When Ni substituting for Rh (Ni_{Rh}) (14-fold site) in Y2Rh5As2 in P4/mmm (substituted fraction x = 1/20) is calculated with SevenNet-l3i5 (machine-learned potential), the substitution energy E_sub is 0.54 eV. We ran SG4 on As substituting for Sb (As_{Sb}) (site 2 of 3) in Ba2Rh3PdSb4 in C222 (substituted fraction x = 1/12) (remark: doubtful: it includes the strain energy of another functional's geometry) and found that its substitution energy E_sub is 0.09 eV. We ran r²SCAN+rVV10 on Na substituting for Ag (Na_{Ag}) in AgGeTaO5 in C2/c (substituted fraction x = 1/4) (remark: doubtful: it includes the strain energy of another functional's geometry) and found that its substitution energy E_sub is -3.49 eV. We ran DFT (LDA) on Si substituting for Sn (Si_{Sn}) in SrSnGeO5 in C2/c (substituted fraction x = 1/4) (remark: doubtful: it includes the strain energy of another functional's geometry) and found that its substitution energy E_sub is -2.60 eV. We ran OFR2 on Ta substituting for Nb in Hf2NbSb in P4/mmm (1 in 8) and found that its substitution energy E_sub is 0.21 eV. When Sb substituting for Te in Cd2HgSeTe2 in C2 (1 in 8) is calculated with PBEsol+D3(BJ) (remark: doubtful: it includes the strain energy of another functional's geometry), the substitution energy E_sub is 0.96 eV. When Ni substituting for Ag (Ni_{Ag}) (site 7 of 8) in AuAg8In3 in P3m1 (substituted fraction x = 1/32) is calculated with DFT-r2SCAN (remark: doubtful), the substitution energy E_sub is 0.81 eV. When In substituting for Ru (In_{Ru}) in B2 ruthenium aluminide in Pm-3m (substituted fraction x = 1/16) is calculated with optB88-vdW (remark: doubtful: it includes the strain energy of another functional's geometry), the substitution energy E_sub is 1.21 eV. We ran DFT-PBEsol on Ti substituting for Sc (Ti_{Sc}) in YScIn2N4 in P2/m (substituted fraction x = 1/4) and found that its substitution energy E_sub is 1.82 eV. When Pt substituting for Si (Pt_{Si}) (site 3 of 3) in β′-Mg9Si5 (substituted fraction x = 1/10) is calculated with r²SCAN+rVV10 (remark: doubtful: it includes the strain energy of another functional's geometry), the substitution energy E_sub is -1.14 eV. We ran PET-OMat-S (machine-learned potential) on Na substituting for Cu (site 2 of 2) in Cu2ZnSnS4 in I-4 (1 in 8) and found that its substitution energy E_sub is -1.00 eV. We ran DFT-r2SCAN on Si substituting for As (Si_{As}) (site 1 of 6) in In2Ga5PAs6 in Cm (substituted fraction x = 1/18) (remark: doubtful) and found that its substitution energy E_sub is 1.50 eV. When Fe substituting for Mn (Fe_{Mn}) in Mn2Rh3Sb in P-3m1 (substituted fraction x = 1/12) is calculated with MACE-MPA-0 (machine-learned potential), the substitution energy E_sub is 0.63 eV. When Sn substituting for Sb (Sn_{Sb}) (8-fold site) in CaZn2Sb2 in Amm2 (substituted fraction x = 1/12) is calculated with DFT-HSE06 (remark: doubtful: it includes the strain energy of another functional's geometry), the substitution energy E_sub is 1.03 eV. When Zn substituting for Ga in CaPd2Ga3 in P6/mmm (1 in 18) is calculated with PET-OMAD-S (machine-learned potential), the substitution energy E_sub is 0.20 eV. We ran rMS-RPBEl on Sc substituting for Hf (Sc_{Hf}) in ordered Hf0.5Zr0.5Cr2 in F-43m (substituted fraction x = 1/4) and found that its substitution energy E_sub is 0.79 eV. When B at the Cu position in roquesite (copper indium sulfide) (site fraction 1/8) is calculated with optB88-vdW (remark: doubtful: it includes the strain energy of another functional's geometry), the substitution energy E_sub is 2.06 eV. When Cd substituting for Si (Cd_{Si}) in SiC2N4 in Pn-3m (substituted fraction x = 1/4) is calculated with BLYP (remark: doubtful: it includes the strain energy of another functional's geometry), the substitution energy E_sub is 5.86 eV. When Re substituting for Ti (Re_{Ti}) in NiAs-type titanium monoselenide in P6_3/mmc (substituted fraction x = 1/18) is calculated with DFT-r2SCAN, the substitution energy E_sub is 3.72 eV. We ran r²SCAN+D3(BJ)-ATM on Cl substituting for Se (4-fold site) in Sr2SnSe4 in Ama2 (1 in 16) and found that its substitution energy E_sub is -0.52 eV. We ran MACE-MPA-0 (machine-learned potential) on Li substituting for In (Li_{In}) in hexagonal indium(III) nitride (substituted fraction x = 1/18) and found that its substitution energy E_sub is 0.60 eV. When P substituting for Si (site 1 of 6) in Si3C2Ge in P1 (1 in 12) is calculated with PET-OMat-S (machine-learned potential), the substitution energy E_sub is 1.34 eV. We ran DFT-r2SCAN on Se substituting for P (site 3 of 3) in Ga6P5As in P-4m2 (1 in 20) and found that its substitution energy E_sub is 0.94 eV. When Cl substituting for C (next to 3 Mo and 3 Zr) in Zr2Mo2C3 in P-1 (1 in 15) is calculated with PET-OMat-S (machine-learned potential), the substitution energy E_sub is 2.47 eV. When Si substituting for As in In4NPAs2 in P-42m (1 in 8) is calculated with r²SCAN+SOC, the substitution energy E_sub is 1.77 eV. We ran TM on Ta substituting for Sc in ScTe in P63/mmc (1 in 16) (remark: doubtful: it includes the strain energy of another functional's geometry) and found that its substitution energy E_sub is 3.08 eV. We ran r²SCAN+rVV10 on Ag substituting for Co (Ag_{Co}) in TiCoSi in P-62m (substituted fraction x = 1/9) (remark: doubtful: it includes the strain energy of another functional's geometry) and found that its substitution energy E_sub is 1.70 eV. We ran DFT (LDA) on As substituting for S (site 3 of 3) in HfSn3S3Se5 in P3m1 (1 in 9) (remark: doubtful: it includes the strain energy of another functional's geometry) and found that its substitution energy E_sub is 1.68 eV. When Sb substituting for Ti in MgTiF6 in R-3 (1 in 4) is calculated with WC (remark: doubtful: it includes the strain energy of another functional's geometry), the substitution energy E_sub is 6.79 eV. We ran DFT-r2SCAN on Pb substituting for Ta (Pb_{Ta}) in Ti3Ta2C4 in C2/m (substituted fraction x = 1/6) and found that its substitution energy E_sub is 5.29 eV. We ran DFT-r2SCAN on S substituting for P (S_{P}) (site 2 of 2) in In6NP4As in R3 (substituted fraction x = 1/8) and found that its substitution energy E_sub is -0.23 eV. We ran rev-vdW-DF2 on I substituting for Cl (I_{Cl}) (4-fold site) in potassium trichloride (KCl3) in P-1 (substituted fraction x = 1/24) (remark: doubtful: it includes the strain energy of another functional's geometry) and found that its substitution energy E_sub is -0.46 eV.